DFT results

monoclinic Pt2Ta2HfS10 in C2/m ((100) in-plane biaxial strain of +0.75%) was studied in rVV10, where its lowest optical phonon at the zone centre (negative if imaginary) equals 43.65 cm⁻¹.